DFT results

## BaMg$_2$Bi$_2$ (0001)/CaO (100) interface, lattice match 2
r2SCAN+rVV10 with HSE06 band edges results
valence offset (film less substrate): 3.87 eV
conduction offset (film less substrate): -0.869 eV